[r2SCAN] orthorhombic Ca-Pt-Ga compound Ca3Pt2Ga2 (Pbcm, No. 57), neutral gallium vacancy defect, Wyckoff 4d, x = 0.36, y = 0.59, z = 0.25, gallium-rich growth conditions: ΔE_f without atomic relaxation = 2.17 eV, change in total magnetization = 0.0 μ_B